formula & symmetry & case & functional & remark & result \\
\hline
pair of bare Mo(110) and, as its reference, amorphous SiO2 with 4.1 OH/nm² & - & initial uptake of triethylaluminium after the inhibitor (dimethylamino)trimethylsilane (100 Pa; a full layer wherever it stays), precursor pressure at the surface 10 Pa & transition-state theory on r2SCAN+rVV10 (no better than guessing on published processes) & this method missed its lab check on sticking probabilities; first steps on ideal surfaces, not a film's selectivity; one patch of a glass that a learned potential made; the slab has a lower form; this approach missed its lab check on selectivity; uptake on Mo(110) may be too high; uptake on SiO2 may be too high & lg of the substrate-to-substrate uptake rate ratio, Mo(110) divided by SiO2, T = 150 °C 19.2; lg of the substrate-to-substrate uptake rate ratio, Mo(110) divided by SiO2, T = 250 °C 17.0 \\
ScCpCl adsorbed on Sc/Si-terminated ScSi(010) (axes c < a < b) & - & - & rev-vdW-DF2 & the program warned about an electronic state & net atoms-in-molecules (AIM) charge of the adsorbate -0.32 e; Δφ on adsorption at 1.16 nm² per adsorbate 0.26 eV; ω_max of the adsorbate (harmonic) 3138 cm^-1 \\
GaMe3 adsorbed on fluorinated β-Ga2O3(010), with 2.9 terminal F and 8.7 bridging F per nm² & - & coverage 0.73 per nm², intact & r2SCAN+rVV10 & partly dissociated, with a bond stretched by over 18%; the surface is metastable, as it has a lower form; at best metastable, as a reacted form is lower in r2SCAN+rVV10 & shortest bond from adsorbate C to surface Ga 2.05 Å; shortest bond from adsorbate Ga to surface F 2.03 Å; largest change in Ga–C bond distance upon adsorption 0.408 Å \\
gaseous Ta(NMe2)2 & - & name: bis(dimethylamido)tantalum & ωB97M-V//ωB97X-D3(BJ) & - & change in electronic energy from doublet to quartet 0.43 eV \\
nitrogen incorporated in place of oxygen in an amorphous InGaZnO4 network quenched at 270 kelvin per picosecond & - & q = 0, d(N–Zn) = 1.91 Å, d(N–In) = 2.10, 2.17 Å & r2SCAN & a learned potential made the glass & net atomic charge of that N from Bader analysis -1.11 e \\
isolated neutral Li–Al diatomic system & - & vs. E_cm, classical scattering on the repulsive part of V(r), lowest state found & scalar-relativistic ωB97M-V & not checked against measurements & transport cross-section σ_tr at E = 100 eV 1.34 Å²; transport cross-section σ_tr at E = 300 eV 0.627 Å²; transport cross-section σ_tr at E = 1000 eV 0.202 Å²; transport cross-section σ_tr at E = 3000 eV 0.0608 Å² \\
substitutional point defect Ta_B in an unsupported h-BN monolayer & - & - & r2SCAN+rVV10 & depends on the cell's size; a lower bound, as the guest's own compounds aren't counted; not checked against measurements & formation energy in charge state 0, B-rich conditions, with Ta in equilibrium with bcc Ta 6.47 eV; formation energy in charge state 0, N-rich conditions, with Ta in equilibrium with bcc Ta 3.78 eV \\
wurtzite-type AlN with La substituting 25% of the cations in c-axis-oriented columns & - & Al36La12N48 supercell, zero stress & PBEsol & the same calculation in r2SCAN+rVV10 missed its lab check & k_t² 2.1 % \\
the aqueous cleavage of the Si-N bond of Si(NH2)3-NHSiF3 (a cluster model of silicon nitride) by F⁻ & - & 3 further explicit waters, etchant at 1 mol/L, associative path & ωB97M-V/C-PCM//B3LYP-D4 & this method missed its lab check; ωB97M-V's Si-N barriers are far below those from measured etch rates & Gibbs free energy barrier at 25 °C (largest rise from the reactants or any preceding minimum) 79.1 kJ/mol; log₁₀(k_TST/s⁻¹) per bond (25 °C, [etchant] = 1 M) -1.1 \\
adsorbate-free Ru(0001) & - & N atom (in NH; bonded to H, and to 3 Ru of the surface) of the adsorbed product of the step NH2* → NH* + H* (earlier: NH2 is adsorbed alone), surface coverage 0.99 nm⁻² & r2SCAN ΔSCF on r2SCAN+rVV10 geometries & not checked against measurements; the product may have lower forms & ΔE_B(N 1s) relative to N bound to 3 H in NH3(g), with the adsorbate-free work function φ added to the Fermi-referenced E_B -2.87 eV; initial-state (IS) shift of the N 1s core-electron binding energy from that of N attached to 3 H in gaseous NH3, corrected by adding the adsorbate-free surface's work function 2.51 eV; screening contribution ΔE_scr to the N 1s XPS shift from N with 3 H nearest neighbours in NH3 vapour, after adding the surface's pre-adsorption work function -5.38 eV \\
abstraction reaction WCl6 + H → WCl5 + HCl in the gas phase & - & - & CCSD(T)//ωB97X-D3(BJ) & the same calculation in ωB97M-V missed its lab check on activation energies; a lower saddle may exist; strong spin-orbit coupling is left out; its basis overbinds saddles with such heavy atoms, so the barrier is probably too low & enthalpy barrier at 298 K with respect to the free reactants on the doublet potential energy surface 4.3 kJ/mol \\
SiO2 on Si0.5Ge0.5(001) strained to Si & - & O atom (bonded to 2 Si at 1.60 Å with an angle of 164°; 5.5 Å from the defect's centre; 3.6 Å into the amorphous SiO2 from the interface) at interstitial H (charge +1; 4.8 Å into the amorphous SiO2 from the interface) in a stack & PBEsol ΔSCF on HSE06 geometries & atoms' shifts narrowly missed their lab check; one small model of the interface; the alloy is an ordered stand-in & oxygen 1s binding energy minus its average over the interior of the amorphous SiO2 lacking the defect 0.45 eV; initial-state O 1s CLS vs. the mean line of the defect-free a-SiO2 interior 0.49 eV; core-hole relaxation contribution to the O 1s chemical shift vs. the defect-free a-SiO2 interior average -0.04 eV \\
rutile TiO2 supercell (8 formula units) with 1 Hf substituting for Ti & - & (001)-oriented film under 0% biaxial strain, space group C2/m, axes of the ideal rutile cell with a ≤ b, single domain, 0 K, constant strain & LDA & the same calculation in r2SCAN+rVV10 missed its lab check; undoped rutile TiO2 comes out much too soft & mean static dielectric constant ε_0 185; static dielectric constant ε_s normal to the film plane 222; zero-frequency relative permittivity along a 166; static relative permittivity along the b axis 166; static relative permittivity along the c axis 222 \\
N_O in amorphous In-Ga oxide (In:Ga = 2:1) & - & O site originally coordinated by Ga (1.90 Å) and two In (2.03 and 2.18 Å) & HSE06 & a learned potential made the glass; not checked against measurements, and a related check on crystals missed; a single hole may be bound too weakly; one site in one model & effective correlation energy U_eff 0.10 eV \\
bare CoSi2(111), ending in a Si-Co-Si trilayer & - & surface Co atom (bonded to 7 Si, and to Ta of the adsorbate; 0.2 Å below the adsorbate-free surface's top heavy atom) beside reacted Ta(NMe2)5 (split into C8H24N4Ta (on Co and Si) and C2H6N (on Si)), coverage 0.91 per nm² & PBEsol ΔSCF on r2SCAN+rVV10 geometries & its lab check passed, but had no case like this; its calibration, in a metal, may not carry over; other products may be lower & Co 2p3/2 binding energy (referenced to the Fermi level, calibrated to one measured line) 778.55 eV \\
Mg-Nb co-doped wurtzite GaN with 4.17% Mg and 2.08% Nb on the cation sites & - & stress-free, single Ga45Mg2NbN48 special quasirandom structure, lowest-barrier path found without constraints for polarization reversal in 48 formula units & HSE06 on r2SCAN+rVV10 geometries & not checked against measurements & polarization switching barrier 106.5 meV per formula unit \\
the gas-phase dissociation Ru(OH)4 → Ru(OH)3 + OH & - & - & CCSD(T)//ωB97X-D3(BJ) & not checked against measurements & bond strength (BDE, 0 K) 2.93 eV \\
an isolated pair of neutral Fe and Zr atoms & - & lowest electronic state found, relative to the separate atoms & scalar-relativistic MP2 & not checked against measurements; less sure, as one determinant describes the pair poorly; far from CCSD(T), as second order isn't enough & V(r = 1.2 Å) 24.27 eV; V(r = 1.3 Å) 8.545 eV; V(r = 1.5 Å) -6.514 eV; V(r = 1.6 Å) -8.579 eV; V(r = 1.8 Å) -6.340 eV \\
vacant O site near the boundary between non-crystalline Al2O3 and non-crystalline InGaZnO4 & - & 0.4 Å into the amorphous Al2O3 from interface 2, total charge +1, reaction: H in the O vacancy → the vacancy + H on a nearby anion & r2SCAN + harmonic transition-state theory & one path at one site in one model; only H's modes are counted; no tunnelling; not checked against measurements & KIE (k_H/k_D) of the forward reaction at 125 °C 2.1; KIE (k_H/k_D) of the forward reaction at 400 °C 1.7 \\
clean molybdenum (110) surface & - & reaction Mo(MeCp)(CO)2(NO) → O* + C8H7MoNO2* (Mo(MeCp)(CO)2(NO) = dicarbonyl(methylcyclopentadienyl)(nitrosyl)molybdenum) at a full inhibitor layer of butanethiol (bound by BuSH → C4H9S* + ½ H2; 5.9 per nm²), less one molecule per cell,, supercell area of 1.54 nm² & r2SCAN+rVV10 & not checked against measurements; the inhibitors move aside, over an unknown barrier; the top may be a constrained point on the way into the layer & transition-state energy relative to the separated reactants 0.41 eV; ΔE‡ shift of the TS level by the inhibitor (inhibited − uninhibited, best site on each) 7.19 eV \\
scandium-doped wurtzite AlN (29.2% of cation sites) & - & stress-free, Al34Sc14N48 SQS supercell, one configuration, monodomain & PBEsol & - & piezoelectric strain constant d33 21.5 pm/V; piezoelectric strain constant d31 -7.9 pm/V; piezoelectric strain constant d15 -2.8 pm/V; effective piezoelectric coefficient d33,f of a clamped film along c 11.66 pm/V \\
Ti(CH3)Cl3 on the Si-terminated C49-TiSi2(021) surface (a < c < b) & - & - & RPBE//rev-vdW-DF2 & the same calculation in rev-vdW-DF2 missed its lab check & chemisorption or physisorption energy (negative if bound) 0.28 eV; formation energy relative to Ti(s), CH4(g), HCl(g) and H2(g) -2.55 eV \\
the reaction AlH2* + CoCl2* → AlH2Cl* + CoCl* on Al/Co-terminated CoAl(110) & - & - & harmonic transition-state theory on RPBE//rev-vdW-DF2 & the program warned about an electronic state; the saddle is only one stage's, and another may be higher; DFT didn't follow the whole path & log10 of the reverse rate coefficient in s⁻¹ per surface site at 300 °C, for unit coverages of the reacting species -1.9 \\
LaF3 (0001) & - & reaction La* + 3 F* + 3 SiH4(g) → La vacancy + LaH3(g) + 3 SiH3F(g) at a top La atom (originally bonded to 9 F), cell area 1.33 nm² & r2SCAN+rVV10 & this method missed its lab check on which materials etch & overall reaction energy per atom removed 10.51 eV \\
the Ca adatom on Ca-terminated C15 Al2Ca(100) & - & ideal cut, lowest-energy termination & PBEsol + transition-state theory with r2SCAN vibrations & the same calculation in r2SCAN missed its lab check on pure metals' adatoms; this ideal face wouldn't be stable in equilibrium & log10 of the single-defect diffusivity D in cm²/s at T = 300 °C along the faster of two orthogonal in-plane directions -5.9; log10 of the larger surface mass-transport diffusivity δD (cm³/s) of two orthogonal in-plane directions, at 100 °C for a crystal of stoichiometric composition -23.0; log10 of the larger surface mass-transport diffusivity δD (cm³/s) of two orthogonal in-plane directions, at 300 °C for a crystal of stoichiometric composition -18.0; log10 of the larger surface mass-transport diffusivity δD (cm³/s) of two orthogonal in-plane directions, at 400 °C for a crystal of stoichiometric composition -16.7 \\
indium gallium oxide (amorphous, 1 In per 1 Ga) & - & no defects, quench #1 & LAK ΔSCF on r2SCAN geometries & such values missed their lab check; a learned potential made the glass & avg. O 1s − In 3d BE separation shift (sample minus In2O3 crystal) 0.02 eV; Δ(ΔBE) vs. crystalline β-Ga2O3 (mean O 1s BE minus mean Ga 2p BE) -0.35 eV \\
the gas-phase dissociative ionization e⁻ + IrF2(NH2) → IrF2⁺ + NH2 + 2 e⁻ & - & - & ωB97M-V//ωB97X-D3(BJ) & not checked against measurements & thermodynamic threshold (T = 0 K) 13.16 eV \\
Y3Rh2Si3 & Cmcm & r2SCAN structure, axes a < b < c & HSE06 + Boltzmann transport with a constant mean free path & not checked against measurements & three-axis-averaged transverse orbital Δρ/ρ(0) at Bℓ = 100 T nm (ℓ the mean free path) 1.8 %; three-axis-averaged transverse orbital Δρ/ρ(0) at Bℓ = 1000 T nm (ℓ the mean free path) 60 %; longitudinal Lorentz-force magnetoresistance Δρ/ρ_0 (three-axis mean, B × mean free path = 100 T nm) 0.68 %; longitudinal Lorentz-force magnetoresistance Δρ/ρ_0 (three-axis mean, B × mean free path = 1000 T nm) 12 % \\
freestanding (101)-oriented nonpolar Pbcn ZrO2 thin film with a thickness of 8 cation layers & - & indexing cell: 5.0 × 5.6 × 5.2 Å, adsorbates: none & r2SCAN on r2SCAN+rVV10 geometries & not checked against measurements & energy of the uncleaved crystal above the bulk monoclinic phase (space group P21/c) 125.9 meV per cation \\
the gas-phase oxidative addition PtCl2(CO) + SiH4 → PtH(SiH3)Cl2(CO) & - & - & ωB97X-D3(BJ) & - & Pt partial charge in the first reactant (Hirshfeld scheme) 0.41 e; length of the reacting Si–H bond in the second reactant 1.48 Å; Mayer's bond order for the reacting silicon-hydrogen bond in the second-listed reactant 0.96; Hirshfeld (stockholder) charge of silicon in the second reactant 0.29 e \\
NiAs-type IrSn & P6_3/mmc & r2SCAN lattice parameters and atomic positions & PBEsol & - & average Fermi velocity 8.91 ×10⁵ m/s \\
NiSi & Pnma & Rh_Ni & RPBE & not checked against measurements & formation energy relative to the most stable Rh site in the extreme Ni-rich limit, where a native defect has zero formation energy 0.00 eV; formation energy relative to the most stable Rh site in the extreme Si-rich limit, where a native defect has zero formation energy 0.00 eV; formation energy relative to the most stable Rh site, at the midpoint of the chemical potential range 0.00 eV \\